Simulation summary

HISS + one-dimensional multiphonon theory with HSE06 coupling run on 4H-SiC, As substituting for Si paired with a C monovacancy, on a hexagonal Si lattice site and a quasi-cubic C lattice site, total spin moment 0 μB in the +3 charge state and 1 μB in the +2 charge state (remark: the pair isn't bound at some charges; the repulsion is overstated; such values missed their lab check badly, and real capture can be far faster) finished: direct multiphonon capture cross-section at 300 K (hole capture at charge +2) = 2.1e-20 cm²
HSE06-D3(BJ)//r2SCAN+rVV10 with a CCSD(T) cluster correction run on SiO₂(101) surface in the α-cristobalite phase with a silanol number of 4.9 OH/nm² (single silanols), etch step (*O)3SiCl + H2O(g) → (*O)3Si(OH) + HCl(g) (H2O replacing Cl), periodic slab with a lateral area of 1.63 nm² (remark: r2SCAN+rVV10 missed its lab check on barriers; a higher saddle may lie on the way) finished: activation barrier (from the adsorbed state) = 1.23 eV, transition-state energy (relative to the separated reactants) = 0.51 eV, reverse barrier (from the adsorbed products) = 1.06 eV
LAK on r2SCAN geometries run on amorphous In-Ga-O with In:Ga = 1:5, O vacancy (charge +1; the missing O was bonded to 3 Ga; nearest metals Ga at 1.8 Å, Ga at 1.8 Å, Ga at 2.0 Å, Ga at 3.3 Å and Ga at 3.5 Å) (remark: not checked against measurements; a learned potential made the glass; this form is never the stable one in HSE06) finished: standard deviation of the whole ESR pattern from In, Ga and H hyperfine splittings = 91.1 mT, standard deviation of the whole ESR pattern from In, Ga and H hyperfine splittings (without the nucleus that adds most) = 10.2 mT, participation ratio of the spin (as a share of a cell of about 180 atoms) = 0.034
DFT (r2SCAN) run on amorphous In-Zn oxide (In:Zn = 1:1), O atom (bonded to 4 In; 2.57 Å from the defect) at an O vacancy holding one H (charge +1; as H on metal; the missing O was bonded to 3 In and 1 Zn; nearest metals Zn at 2.0 Å, In at 2.2 Å, In at 2.2 Å, In at 2.7 Å and Zn at 3.3 Å) (remark: such values missed their lab check; a learned potential made the glass) finished: quadrupole coupling C_Q of ¹⁷O = 2.68 MHz, field-gradient asymmetry η = 0.52
DFT (r2SCAN) run on amorphous indium gallium zinc oxide with an atomic ratio of In:Ga:Zn = 10:1:1, O atom (bonded to 3 In; 1.61 Å from the defect) at interstitial H (charge -1; as a hydroxyl; nearest metals In at 2.6 Å, In at 2.6 Å, In at 2.8 Å, In at 2.9 Å and In at 3.0 Å) (remark: not checked against measurements; a learned potential made the glass; it may ionize in a larger cell; metals trap two of the electrons, and in HSE06 such forms are almost never as stable as charge +1; includes a lasting rearrangement of the glass; without the cell's charged background, about 0.2 eV higher per unit of positive charge; with the core hole its sign may differ) finished: initial-state O 1s binding-energy shift (relative to its element's mean in the defect-free film) = 0.05 eV, initial-state O 1s binding-energy shift (relative to the same atom without the defect) = 0.27 eV
LAK on r2SCAN geometries run on In-site-doped InAs (F-43m) with 2.8×10²⁰ Zn atoms per cm³ (1.56% of that sublattice), neutral dopant repeated periodically, cell clamped at the dopant-free r2SCAN+rVV10 lattice, SO coupling ignored (remark: not checked against measurements) finished: dopant scattering potential for holes (rms matrix element times cell volume, between states 0.45 Å⁻¹ apart and 0.17 eV from the band edge) = 37 eV Å³
r2SCAN+rVV10//rev-vdW-DF2 run on breakup of surface-bound CH₃CHCH into an adsorbed CH₃CCH fragment and one hydrogen adatom on the scandium/silicon-terminated (010) face of ScSi (c the shortest axis, b the longest) (remark: not checked against measurements; the program warned about an electronic state) finished: reaction energy (each species adsorbed separately) = 0.29 eV
harmonic transition-state theory on rev-vdW-DF2 run on CH₄* dissociation to CH₃* + H* on the HfN(100) surface exposing both Hf and N (remark: this method missed its lab check on barriers) finished: log10 of the reaction probability per collision from the gas (300 °C) = -10.7
r2SCAN with semicore states run on amorphous In-Ga-Zn oxide (In:Ga:Zn = 1:1:2), O atom (bonded to 2 In and 2 Zn at 2.00 to 2.26 Å), defect-free, quenched sample 4 (remark: such values missed their lab check; a learned potential made the glass) finished: quadrupole coupling C_Q of ¹⁷O = 4.21 MHz
RPBE run on CsCl-structure IrAl(110) / 7-plane N-terminated rock-salt TaN(111) / CsCl-structure IrAl(110), stacking sequence from the bottom, 8:12:8 surface-cell match, coherency strain at most 3.2%, relative azimuthal rotation of close-packed rows between neighbours 7° then 7° (remark: the same calculation in r2SCAN missed its lab check; an idealized interface; a layer is distorted or partly rebuilt; a lower structure may exist) finished: work of adhesion (between the TaN and the upper IrAl) = 0.91 J/m²
r2SCAN ΔSCF on r2SCAN+rVV10 geometries run on clean m-HfO₂(-111), C atom (bonded to 3 H and Al) of intact adsorbed AlMe2Cl, surface coverage 0.76 nm⁻² (remark: not checked against measurements) finished: core-level C 1s binding-energy shift (relative to C bonded to 3 H and Al in gaseous AlMe2Cl) = -1.45 eV, initial-state part of the C 1s shift (relative to C bonded to 3 H and Al in gaseous AlMe2Cl) = -0.53 eV, final-state (screening) part of the C 1s shift (relative to C bonded to 3 H and Al in gaseous AlMe2Cl) = -0.92 eV
PBEsol on rescaled r2SCAN geometries run on Rh [Fm-3m], cleavage fracture on a (111) plane decorated with Ge_Rh substitutional defects, 4.0 Ge atoms/nm² (1 per 4 primitive surface cells), charge-neutral supercell, cleaved between atomic layers 2.19 Å apart (remark: the same calculation in r2SCAN missed its lab check) finished: change in the relaxed work of separation per Ge atom (its segregation energy from the crystal to the new surface, negative if it embrittles) = -0.87 eV, relative change in the relaxed work of separation (from the pure crystal's) = -11.4 %
scalar-relativistic MP2 run on an isolated pair of neutral Ti and Os atoms, lowest electronic state found, classical scattering by the repulsive part of the potential, by centre-of-mass energy (remark: not checked against measurements; far from CCSD(T), as second order isn't enough) finished: momentum-transfer cross section (at 100 eV) = 3.84 Å², momentum-transfer cross section (at 300 eV) = 2.59 Å², momentum-transfer cross section (at 1000 eV) = 1.51 Å², momentum-transfer cross section (at 3000 eV) = 0.814 Å²
CCSD(T)//ωB97X-D3(BJ) run on gas-phase dissociative electron attachment e⁻ + Hdmap → CH2NMe2⁻ + CH3CHOH, parent molecule: 1-dimethylamino-2-propanol (remark: not checked against measurements) finished: thermochemical threshold energy at 0 K = 3.65 eV
DFT (r2SCAN) run on amorphous InGaZnO4 of low density (5.53 g/cm³), Ga atom (bonded to 5 O; 3.53 Å from the defect) at interstitial H (charge +1; as a hydroxyl; nearest metals Zn at 2.5 Å, Zn at 2.5 Å, In at 2.8 Å, Zn at 3.4 Å and In at 3.5 Å) (remark: not checked against measurements; a learned potential made the glass; without the cell's charged background, about 0.2 eV higher per unit of positive charge; with the core hole its sign may differ) finished: initial-state Ga 1s binding-energy shift (relative to its element's mean in the defect-free film) = 0.54 eV, initial-state Ga 1s binding-energy shift (relative to the same atom without the defect) = 0.03 eV
DFT (PBEsol) run on 47° asymmetrical (-1 0 1)/(0 0 -1) grain boundary of NiSi (MnP structure) (remark: not checked against measurements; may depend on the cell's size) finished: grain boundary energy = 0.76 J/m²
CCSD(T)//ωB97X-D3(BJ) run on Cl-atom loss on electron ionization of gaseous AlCl₂(NH₃) (products: AlCl(NH₃)⁺ + Cl + 2 e⁻) (remark: not checked against measurements) finished: thermochemical threshold energy at 0 K = 10.97 eV
DD-r2SCAN run on c-Si, S substitutional paired with the H interstitial, spin magnetic moments of 0 and 1 μB in charge states +1 and 0, respectively (remark: depends on the cell's size) finished: mass-weighted displacement ΔQ between the charge states (+1/0) = 0.60 amu^½ Å, largest displacement of an atom between the charge states (+1/0) = 0.03 Å
r2SCAN+rVV10//rev-vdW-DF2 run on Ta(NH₂)Cl₃* decomposition to TaCl₃* and NH₂* over the N-terminated (10-11) facet of epsilon-TaN (remark: the same calculation in rev-vdW-DF2 missed its lab check) finished: activation barrier from the adsorbed reactant = 0.54 eV
r2SCAN+rVV10 run on clean α-Al₂O₃(0001), N atom (bonded to 2 C and Hf) of intact adsorbed Hf(NEtMe)4, surface coverage 0.73 nm⁻² finished: shortest bond length N-C = 1.45 Å, longest bond length N-C = 1.46 Å, bond length N-Hf = 2.11 Å, height above the adsorbate-free surface's top heavy atom = 4.0 Å
ωB97M-V//ωB97X-D3(BJ) run on gaseous CH3CHNHCH2CH3 (remark: not checked against measurements; the ion is at best metastable) finished: adiabatic electron affinity = -0.38 eV
DFT (PBEsol) run on Rh_3 on clean α-MoO₃(010), best structure from the search, no reaction with the substrate (remark: the same calculation in r2SCAN+rVV10 missed its lab check; an atom lies within the surface) finished: energy to detach one atom as an isolated adatom = 0.56 eV
rev-vdW-DF2 run on Al(CH₃)F₂* dissociation to Al(CH₃)F* + F* on the IrAl(110) surface exposing both Al and Ir (remark: this method puts whole depositions too far uphill) finished: reaction energy (each species adsorbed separately) = 0.69 eV
r2SCAN with spin–orbit coupling run on SrSn₃ [R-3m], structure optimized with r2SCAN finished: mean Fermi velocity = 5.89 ×10⁵ m/s
a collision-limit estimate on PBE0-D3(BJ) with Lindemann falloff run on gas-phase reaction CH3CHNCH3 → CH3CHN + CH3 (remark: not checked against measurements) finished: log10 of an upper bound on the rate constant in s⁻¹ (300 °C, in 100 Pa of N2) = -9.2
ωB97M-V//ωB97X-D3(BJ) run on gaseous CHFCl2, name: dichlorofluoromethane finished: C 2p share of the extra electron's orbital in the fragmented anion = 65 %, Cl 3p share of the extra electron's orbital in the fragmented anion = 13 %, F 2p share of the extra electron's orbital in the fragmented anion = 10 %, C 2s share of the extra electron's orbital in the fragmented anion = 7 %, share of the extra electron's orbital in the fragmented anion that lies outside the free atoms' occupied shells = 6 %, root-mean-square radius of the extra electron's orbital in the fragmented anion = 1.3 Å
r2SCAN+rVV10//rev-vdW-DF2 run on Ti(cyclo[CCHCHCHCHCH])(C6H6) adsorbed on Al-terminated γ-TiAl(110) (remark: the same calculation in rev-vdW-DF2 missed its lab check; the slab's lower magnetic state isn't used) finished: formation energy (against Ti(s), CH4(g) and H2(g)) = 12.96 eV
DFT (PBEsol) run on diamond-cubic Ge, N substitutional paired with the H interstitial, at the measured lattice, charge 0, C3v symmetry, local vibrational mode: the 2nd highest of 4, a bend or wag of H across its bond to N, 2-fold degenerate finished: harmonic wavenumber (64-site cell, one k-point) = 998 cm-1
transition-state theory on r2SCAN+rVV10 run on clean Cu(111), hexanethiol adsorbed, 0.88 nm² periodic slab, gas held at 10 Pa (remark: crowded by its periodic images) finished: log10 of the equilibrium fractional coverage by the intact molecule, ignoring reactions (250 °C) = -1.0
harmonic transition-state theory on optB88-vdW//rev-vdW-DF2 run on reaction CH* → C* + H* on Si-terminated IrSi(011) (axes b < a < c) (remark: the same calculation in rev-vdW-DF2 missed its lab check on barriers; the surface itself rearranges) finished: log10 of the forward rate constant in s⁻¹ (200 °C) = -1.5, log10 of the forward rate constant in s⁻¹ (300 °C) = 1.1, log10 of the forward rate constant in s⁻¹ (400 °C) = 3.0, log10 of the backward rate constant in s⁻¹ (300 °C, per site at unit coverages) = 7.1
rev-vdW-DF2 run on reaction (EtCp)* → cyclo[C(CHCH3)CHCHCHCH]* + H* on Si-terminated NiSi2(111) (remark: not checked against measurements) finished: reaction energy (each species adsorbed separately) = -0.36 eV
r2SCAN-D4/SMD//B3LYP-D4 run on H₃PO₄-assisted Si-O hydrolysis step in aqueous etching of SiO₂ (modeled by the Si(OSiH₃)₂(OCH₃)-OSiH₃ cluster), 3 extra explicit H2O, [etchant] = 1 M, associative pathway (remark: this method missed its lab check) finished: Gibbs energy of the reactant complex relative to the separated reactants (25 °C) = 15.1 kJ/mol, Gibbs energy of the first transition state relative to the separated reactants (Si-O forms, 25 °C) = 71.9 kJ/mol, Gibbs energy of the first intermediate relative to the separated reactants (adduct, 25 °C) = 67.3 kJ/mol, Gibbs energy of the second transition state relative to the separated reactants (H transfer, 25 °C) = 83.4 kJ/mol, Gibbs energy of the second intermediate relative to the separated reactants (adduct, 25 °C) = 86.3 kJ/mol, Gibbs energy of the third transition state relative to the separated reactants (H transfer, 25 °C) = 86.0 kJ/mol